Simulation summary

Compound; Symmetry; Theory; Result; observed
Mo7B2C3; C2/m; r2SCAN meta-GGA; "density 8.84 g/cm³; energy above competing phases 54 meV/atom; cohesive energy 6.43 eV/atom; states at Fermi level 0.48 per eV per atom"; -
cubic EuOs₂ intermetallic; #227; r2SCAN meta-GGA; formation energy 0.1 eV/atom; -
alpha-NaFeO2-type SrHfN₂; -; r2SCAN meta-GGA; bulk modulus 168 GPa; -
double perovskite Ca₂CoWO₆; -; DFT (PBE); magnetic moment 0.0 μB/atom; -
orthorhombic ordered HfI₁.₅Br₁.₅; #59; r²SCAN+D4; formation energy -1.3 eV/atom; -
orthorhombic La₂SbO₂; #72; DFT (PBE); "density 6.02 g/cm³; cohesive energy 6.19 eV/atom"; -
tetragonal titanium aluminum germanide TiAl₂Ge; #139; r2SCAN meta-GGA; volume 15 Å³/atom; -
monoclinic sodium silver zirconium fluoride NaAgZr₂F₁₁; #12; r2SCAN meta-GGA; formation energy -3.4 eV/atom; -
orthorhombic europium cobalt phosphide EuCo₅P₃; #63; DFT (PBE); "largest atomic moment 6.59 μB; magnetisation 0.00 T; size of the spin polarisation at Fermi level 0.0 %; lead of parallel spins over the best other order -5 meV per magnetic atom"; -
SmVO4; I41/amd; DFT (PBE); "shear modulus 44 GPa; Young's modulus 118 GPa"; -
TiPt8; I4/mmm; DFT (PBE); magnetic moment 0.0 μB/atom; -
monoclinic mercury sulfide HgS; #15; r²SCAN+rVV10; theoretical band gap 1.6 eV; HgS (cinnabar (alpha), P3121): band gap = 2.1 eV (direct)